Calculated properties

ReAlGe (space group I4mm), pair: Al Ge; a learned potential, in random cells that it relaxed and DFT didn't; ordering energy by a learned potential, in cells that it relaxed and DFT didn't: 35 meV per atom
Sc₃SbTe₂ (space group R3̄m), pair: Sb Te; a learned potential, in random cells that it relaxed and DFT didn't; ordering energy by a learned potential, in cells that it relaxed and DFT didn't: 13 meV per atom
RhIr₇ (space group Fm3̄m); a learned potential, in random cells that it relaxed and DFT didn't; ordering energy by a learned potential, in cells that it relaxed and DFT didn't: -2 meV per atom
Nb₃Sb₂Te₅ (space group I4̄3m), pair: Sb Te; a learned potential, in random cells that it relaxed and DFT didn't; ordering energy by a learned potential, in cells that it relaxed and DFT didn't: 48 meV per atom
Ta₉VO₂₅ (space group I4̄), pair: Ta V; a learned potential, in random cells that it relaxed and DFT didn't; ordering energy by a learned potential, in cells that it relaxed and DFT didn't: 38 meV per atom
Hf₅C₄N (space group Immm), pair: C N; a learned potential, in random cells that it relaxed and DFT didn't; ordering energy by a learned potential, in cells that it relaxed and DFT didn't: 3 meV per atom
Zn₂TaN₃ (space group Cmc2₁), pair: Ta Zn; a learned potential, in random cells that it relaxed and DFT didn't; ordering energy by a learned potential, in cells that it relaxed and DFT didn't: 115 meV per atom